Computed values

NbCo2Cu (space group Fm-3m, No. 225) was studied in r2SCAN meta-GGA, where its a-axis length equals 5.798 angstrom, its mass per unit volume equals 9.350 g cm⁻³, its average nearest-neighbor distance equals 2.510 angstrom and its shortest nearest-neighbor distance equals 2.510 angstrom. Within HSE12s, the (11-20) surface of MgSc4PdCu2 (space group R-3m) (9.3 Å film) is found to have a calculated bandgap energy of 0.00 eV. Within PBEsol+D3, a 2D sheet of AuGaTe2 (space group Ibam, No. 72) (1 layer) is found to have a calculated bandgap energy of 1.23 eV. Ru substituting for In (site 1 of 4) in In2AlP2As (space group P3m1) (1 in 16) was studied in HISS (remark: doubtful), where its net spin magnetic moment per cell equals 1 μB and its maximum site-projected spin moment equals 0.803 μB. NbTe2 (space group P-6m2, No. 187) was studied in r²SCAN+D3(BJ), where its formation enthalpy equals -0.52 eV per atom. Within DFT (PBEsol), a neutral vacant chlorine site (VCl) in RbMgIrCl6 (space group P312, No. 149) (27-atom cell) is found to have a net spin magnetic moment per cell of 1 μB and a maximum site-projected spin moment of 0.556 μB. Within vdW-DF3-opt1, Hf2Sn2S3Se5 (space group P3m1) is found to have a calculated largest spacing between adjacent energy levels near the Fermi level of 0.351 eV and a calculated E_LUMO − E_HOMO of 0.351 eV. Within HSE06 hybrid DFT, the (100) surface plane of Mg8Bi (space group I4/mmm, No. 139) (14.6 Å film) is found to have a N(E) within ~0.2 eV of EF of 0.351 states/eV per atom. When undoped GeO2 (rutile, P42/mnm) is measured, the band gap is 4.6 eV. A selenium substitutional on germanium (SeGe) in rutile GeO2 (12.5% Se) was studied in r2SCAN meta-GGA, where its calculated largest spacing between adjacent energy levels near the Fermi level equals 2.073 eV and its calculated E_LUMO − E_HOMO equals 2.073 eV. Within DFT (PBEsol), a tellurium substitutional on phosphorus (TeP) in W3P (space group C2, No. 5) (1 in 8) is found to have a N(E) within ~0.4 eV of EF of 0.619 states/eV per atom. A 2D sheet of HfSeHBr (space group R3m, No. 160) (1 layer) was studied in r²SCAN+D3(BJ) (remark: doubtful), where its E_vac − E_CBM equals 3.88 eV. A neutral vacant gadolinium site (VGd) in KGdS2 (space group R-3m, No. 166) (28-atom cell, from the pure elements) was studied in HSE06 hybrid DFT (remark: doubtful: it includes the strain energy of another functional's geometry), where its E_f equals 11.11 eV.